DD-r²SCAN gives W on Hf's site next to a vacancy of O in monoclinic HfO2 (P21/c) (on the O site with 4 Hf neighbours at a mean 2.20 Å, net spin 1 μB at charge +1 and 2 μB at charge 0) (remark: such values missed their lab check) a vertical emission energy for radiative electron capture at charge state +1 of 1.61 eV and an E_abs for electron photoemission to the conduction band from q = 0 (vertical) of 3.37 eV.